Calculated properties

When MgSe (P4<sub>2</sub>/mnm) ((100) plane strained biaxially by +1.6%) is calculated with r2SCAN+D3(BJ) (remark: without LO-TO splitting), the highest-frequency Γ mode without LO–TO splitting is 317 cm-1. When Zr<sub>4</sub>CN<sub>3</sub> (P2/m) is calculated with r2SCAN+SOC, the atomic volume is 12.3 Å³ per atom. When Mo<sub>3</sub>Nb<sub>2</sub>Ti (Cmm2) ((100) plane strained biaxially by +2.4%) is calculated with MACE-MPA-0 (machine-learned potential) (remark: without LO-TO splitting), the highest-frequency Γ mode without LO–TO splitting is 208 cm-1. When Al7P3Bi2Sb2 (R3m) is calculated with PET-OMAD-S (machine-learned potential) (remark: without LO-TO splitting), the highest-frequency Γ mode without LO–TO splitting is 415 cm-1.